Calculations on a two-dimensional (2D) nanosheet of HfS2 (hafnium disulphide) (P6_3mc) (2L) with HSE06 yield an ionization potential of 6.87 eV.